DFT results

At the r2SCAN+rVV10 level, MoO2Cl2 adsorbed on a full inhibitor layer of methanesulfonic acid (bound by MeSO3H + NH2* → CH3SO3* + NH3; 3.4 per nm²) on amorphous Si3N4 with 4.3 NH2 and 4.3 NH per nm² (1.16 nm² cell) (remark: one patch of a glass that a learned potential made; the slab has a lower form) shows a closest approach of the molecule's O to any surface H atom of 2.26 Å, a d(Mo_mol···O_inh), shortest of 2.43 Å, a Δz of the precursor's Mo from the undisturbed layer's top heavy atom, positive above it of 0.3 Å and a net Bader charge on the adsorbed molecule of -0.03 e. According to transition-state theory on rev-vdW-DF2//r2SCAN+rVV10, the reaction SiH3(NSi2H6) → SiH2(NSi2H6)* + H* at a full inhibitor layer of aniline (bound by aniline → C6H6N* + ½ H2; 2.0 per nm²), less one molecule per cell, on bare (110) face of tungsten (10 Pa gas pressure, 1.48 nm² cell) (remark: not checked against measurements; assumes that the H is carried off; with estimated vibrations) has a log10(net TOF / s⁻¹) at 150 °C, without competing reactions of 4.4, a log10(net TOF / s⁻¹) at 250 °C, without competing reactions of 4.3 and a log10(net TOF / s⁻¹) at 350 °C, without competing reactions of 4.3. According to HISS, N on O's site in amorphous In-Ga-Zn oxide (In:Ga:Zn = 2:3:1) (at an O site originally bonded to Ga at 1.86 Å, Zn at 2.05 Å, In at 2.10 Å, In at 2.30 Å) (remark: a learned potential made the glass; not checked against measurements, and a related check on crystals missed; one site in one model) has a ΔE for filling V_O with ½N2 (q = 0 → -1, EF = E_CBM, negative if favorable) of -0.21 eV and a ΔE for filling V_O with ½N2 (q = +2 → -1, EF = E_CBM, negative if favorable) of -0.13 eV. According to RPBE, C diffusion along the Σ5 (001) twist grain boundary in fcc Rh (remark: the same calculation in r2SCAN missed its lab check; may depend on the cell's width) has a sum of migration energy along [-130] and any defect formation energy of 0.95 eV, a change in diffusion activation energy from bulk to boundary (direction of lowest activation energy) of -0.59 eV and an activation energy of the triple product sδD_gb minus that of bulk diffusion (easiest direction) of -1.05 eV. According to transition-state theory on rev-vdW-DF2//r2SCAN+rVV10, the reaction MoO2Cl2 → MoO2Cl* + Cl* at a full inhibitor layer of 1,2,4-triazole (bound by triazole → C2H2N3* + ½ H2; 5.6 per nm²), less one molecule per cell, on bare TiN(100) (1.78 nm² cell, gas at 10 Pa) (remark: not checked against measurements; its electronic state is in doubt; the product can fall back, so it assumes a further step that takes 1 s; with estimated vibrations) has a log10(net TOF / s⁻¹) at 250 °C, without competing reactions of 0.5, a log10(net TOF / s⁻¹) at 400 °C, without competing reactions of -2.8 and a log10(net TOF / s⁻¹) at 550 °C, without competing reactions of -4.9. At the LAK + defect scattering theory level, Mo on Ni's site in NiAl (space group Pm-3m) (remark: not checked against measurements) shows a specific residual resistivity (dilute limit) of 12.1 μΩ cm per at.%. At the RPBE//r2SCAN+rVV10 level, initially bare wurtzite ZnO(10-10) with 1.5 × 10¹⁴ O cm⁻² each replaced by 2 F (lateral cell area of 1.34 nm²) shows a surface-modification-induced change in vacuum level relative to the electrostatic potential at the slab center of 0.43 eV. At the r2SCAN+rVV10 level, MoO2Cl2 adsorbed on a full inhibitor layer of pyridine (bound by pyridine → pyridine*; 2.1 per nm²) on non-crystalline SiO2 with 4.1 surface OH groups per square nanometer (lateral cell area: 1.45 nm²) (remark: not checked against measurements; one patch of a glass that a learned potential made; the slab has a lower form) shows an E_ads of the molecule (negative = bound) of -1.15 eV. At the binary-encounter-Bethe (BEB) theory on Hartree-Fock orbitals with an ωB97M-V threshold level, gaseous BMe2(NH3) (name: amminedimethylboron) (remark: not checked against measurements) shows a total electron-impact ionization cross section at 8 eV of 0.955 Å², a total electron-impact ionization cross section at 10 eV of 1.51 Å², a total electron-impact ionization cross section at 12 eV of 1.99 Å², a total electron-impact ionization cross section at 15 eV of 3.18 Å², a total electron-impact ionization cross section at 20 eV of 5.64 Å² and a total electron-impact ionization cross section at 30 eV of 9.20 Å². According to B2GP-PLYP-D3(BJ)//ωB97X-D3(BJ), the gas-phase dissociation SnCl2(SMe2) → SnCl2 + Me2S (remark: not checked against measurements) has a BDE at 0 K of 0.92 eV. At the r2SCAN+rVV10 level, a (111) superlattice of perovskite SrTiO3 and LaScO3 (3 and 1 cation planes in turn, stress-free, space group P1) (remark: not checked against measurements; its symmetry isn't settled) shows an average Sc bond length of 2.064 Å, a shortest nearest-neighbour bond length at Sc sites of 2.051 Å, an ECoN(Sc) of 6, a largest Sc displacement magnitude u_max from ideal positions of 0.01 Å and a largest O displacement magnitude u_max from ideal positions of 0.42 Å. According to rev-vdW-DF2, the elementary step Pt(CH3)(CO)* + * → Pt(CH3)* + CO* on Pt(111) (remark: this method puts whole depositions too far uphill) has a ΔrE for separately adsorbed species of 0.00 eV. According to r2SCAN meta-GGA, the F-for-O substitution in amorphous In-Zn oxide with 1 In to every 1 Zn (O site with d(O–Zn) = 1.95, 2.08 Å and d(O–In) = 2.07, 2.14 Å in the defect-free cell, εF at CBM, μ = ½E(F2) and ½E(O2)) (remark: a learned potential made the glass; not checked against measurements; one site in one model; in a larger cell the conduction band may take its electrons; the ion has left its site, so it's more like an interstitial near a neutral vacancy) has a formation energy in charge state -1 of 1.77 eV. At the DFT (PBEsol) level, diffusion of the W_Au-V_Au complex in cubic gold (space group Fm-3m, no. 225) (path: the lowest for long-range travel) (remark: this method missed its lab check) shows an Em(ΔV/V0 = -1.5%, hydrostatic strain) of 1.957 eV, an Em(ΔV/V0 = +1.5%, hydrostatic strain) of 1.829 eV, a lowest migration barrier over all orientations under -2% biaxial strain in the (111) plane of 1.960 eV, a lowest migration barrier over all orientations under +2% biaxial strain in the (111) plane of 1.878 eV, an Em under [100] uniaxial stress at -1% strain (most favourable orientation) of 1.867 eV and an Em under [100] uniaxial stress at +1% strain (most favourable orientation) of 1.823 eV. According to LAK on r2SCAN geometries, a Zn atom (bonded to 4 O; to 5 O without the defect; 3.58 Å from the defect) at interstitial H (charge -1; as a hydroxyl; nearest metals Ga at 2.3 Å, Zn at 2.4 Å, Zn at 2.7 Å, Ga at 2.8 Å and In at 2.9 Å) in low-density a-InGaZnO4 model with ρ = 5.53 g·cm⁻³ (remark: such values missed their lab check; a learned potential made the glass; metals trap two of the electrons, and in HSE06 such forms are almost never as stable as charge +1) has a ⁶⁷Zn quadrupole coupling C_Q (eQV_zz/h) of -19.1 MHz. According to r2SCAN+rVV10, antipolar orthorhombic (Pbca) ZrO2 with Nb on 3.12% of the cation sites and N on 1.56% of the anion sites (stress-free, one quasi-random Zr31NbO63N cell) has a volume/cation of 33.57 Å³.